compound, system, theory, remark, defect concentration at which κ_latt(300 K) is 10% below its defect-free value [cm⁻³], defect concentration at which κ_latt(300 K) is 50% below its defect-free value [cm⁻³]
3C-SiC, "Co_Si, charge state +1, free-carrier scattering neglected", r2SCAN + T-matrix and Boltzmann transport, this method missed its lab check on dopants that give free carriers; the defect's scattering is probably a little low; may not be converged in the phonon mesh, 6.2e+18, 1.3e+20